CdSb2S4 (C2/m, monoclinic) was studied in r²SCAN+D3(BJ), where its mean separation ⟨d⟩ between cadmium and its 2 closest neighbors equals 2.637 Å.